First-principles data

[ωB97M-V//r2SCAN+rVV10] AlMe3 adsorbed on chlorinated monoclinic HfO2(-111), with 2.3 terminal Cl and 6.9 bridging Cl per nm², molecular adsorbate, areal density 0.76 nm⁻² (remark: not checked against measurements): adsorption energy (against half a free Al2Me6 molecule) = -0.17 eV